Simulation summary

Task: estimate the r²SCAN+rVV10 result for Cs2InP (space group Amm2).
Answer: me* 1.00 mₑ

Q: What does r2SCAN give for YbPtIn2 (space group Cmcm)?
A: The color coordinate L* is 76, the CIE a* is 2, the b* (CIELAB color) is -2 and the chroma in the CIE L*a*b* colour space is 3.

Task: estimate the r2SCAN result for Zn2GeSe4 (space group I-42m).
Answer: electron effective mass in the ab plane 0.28 mₑ and me* along c 0.45 mₑ

Q: What does r²SCAN+U+rVV10 give for SnVBr4 (space group P2/m)?
A: The V/N is 30 A^3/atom.

Task: estimate the r2SCAN result for YIrZn11 (space group C2/m).
Answer: V/N 15 A^3/atom

Task: estimate the r²SCAN+U result for CaCoO3 (space group C2/c).
Answer: mean atoms-in-molecules (AIM) basin volume for Ca 11.2 Å³, mean atoms-in-molecules (AIM) basin volume for Co 6.9 Å³ and mean atoms-in-molecules (AIM) basin volume for O 11.7 Å³

Task: estimate the r2SCAN result for MgIrSn4 (space group I4/mcm).
Answer: plasma frequency 3.89 eV, root mean square (RMS) electron velocity on the Fermi surface 5.33 ×10⁵ m/s, resistivity–mean free path product (ρλ) 19.4 ×10⁻¹⁶ Ω m², smallest intraband plasma frequency 2.82 eV, maximum Drude plasma frequency 5.43 eV and resistivity scaling figure of merit ρλ for the best axis 11.3 ×10⁻¹⁶ Ω m²

Task: estimate the r²SCAN+rVV10 result for LiTl2SbSe4 (space group I-4).
Answer: energy above the convex hull 47 meV/atom, cohesive energy of the solid 3.00 eV/atom, mass per unit volume 6.05 g cm⁻³ and DFT+SOC formation energy -0.468 eV/atom

Q: What does r²SCAN+U give for Li2Cr5(PO4)4 (space group P-1)?
A: The chromium 3d occupation number per atom is 4.4, the occupied Cr 3d band center relative to the valence band maximum is -1.65 eV, the phosphorus 3p occupation number per atom is 1.1, the occupied P 3p band center relative to the valence band maximum is -7.64 eV, the oxygen 2p occupation number per atom is 5.1 and the occupied O 2p band center relative to the valence band maximum is -5.41 eV.

Q: What does r2SCAN give for Ca4Y3ScSe8 (space group R-3m)?
A: The electronic density of states at the Fermi level N(EF) is 0.43 per eV per atom.

Task: estimate the r2SCAN result for Ca6Rh2Pt (space group Immm).
Answer: Fermi-level DOS projected onto Ca 3d orbitals (per eV per Ca atom) 0.38, Fermi-level DOS projected onto Rh 4d orbitals (per eV per Rh atom) 0.42 and Fermi-level DOS projected onto Pt 5d orbitals (per eV per Pt atom) 0.13

Q: What does r2SCAN give for Ta2MoAu (space group P4/mmm)?
A: The shear elastic modulus is 72.2 GPa, the Young's modulus E is 195 GPa, the Poisson's ratio σ is 0.35, the mass per unit volume is 15.8 g cm⁻³, the inverse volume compressibility is 221 GPa and the AU is 0.15.